Simulation summary

crystal & system & functional & remark & electron barrier (interface that the polarization points away from) [eV] & electron barrier (interface that the polarization points toward) [eV] & hole barrier (interface that the polarization points away from) [eV] & hole barrier (interface that the polarization points toward) [eV] \\
\hline
short-circuited Rh(111)/Hf₀.₅Zr₀.₅O₂(111)/Rh(111) capacitor with the film in the ferroelectric Pca2_1 phase & 6 cation planes thick, ordered alloy, fcc Rh strained to fit the film, abrupt single-domain model, polarization counted from cubic fluorite, with 1 O added for each outermost cation at its top interface, polarized away from the top interface & HSE06 band edges on the r2SCAN+rVV10 line-up & this method missed its lab check & 3.25 & 2.59 & 2.42 & 3.09 \\
W(110)/wz-Al₀.₆₇Sc₀.₃₃N(0001)/W(110) heterostructure under short-circuit conditions & 8 cation planes thick, ordered alloy with zigzag chains of the rarer cation, bcc W strained to fit the film, abrupt single-domain model, with 2/3 N added for each outermost cation at its top interface, polarized toward the top interface & TASK on r2SCAN+rVV10 geometries & the same calculation in HSE06 missed its lab check & 1.26 & 2.45 & 2.74 & 1.55 \\
a shorted capacitor of polar (Pca21) HfO2 (111) between Ru(0001) electrodes & 6 cation planes thick, hcp Ru strained to fit the film, abrupt single-domain model, polarization counted from cubic fluorite, with 1 O removed for each outermost cation at its top interface, polarized away from the top interface & RPBE on r2SCAN+rVV10 geometries & the same calculation in HSE06 missed its lab check & 1.74 & 2.13 & 2.82 & 2.43 \\
(0001)-oriented wurtzite ZnO between short-circuited nitrogen-terminated ZrN(111) electrodes & 8 cation planes thick, rock-salt ZrN strained to fit the film, abrupt single-domain model & RPBE on r2SCAN+rVV10 geometries & the same calculation in HSE06 missed its lab check; carriers spilled into the film in r2SCAN+rVV10, so barriers and fields reflect a pinned band edge, not the interface & 1.10 & -0.13 & -0.18 & 1.05 \\